First-principles data

HSE06//r2SCAN+rVV10 run on initially bare InP(110), after adsorbing 5.4 H per nm², removal of one surface atom as PH3(g), 1.47 nm² cell (remark: not checked against measurements; an upper bound) finished: E_removal (easiest site found, any ligands from the surface) = 1.32 eV